First-principles data

[r²SCAN] monoclinic HfNb₁₅V₁₅WO₈₀ in Pm, #6: formation energy from the elements = -2.7 eV/atom
[r²SCAN] orthorhombic TaAsO₄ in Pna2₁, #33: formation energy from the elements = -2.3 eV/atom
[r²SCAN] Mg2ScO2(BO3) in Pbam: formation energy from the elements = -3.1 eV/atom
[r²SCAN] monoclinic Bi₂Zr₆O₁₅ in Pc, #7: formation energy from the elements = -3.2 eV/atom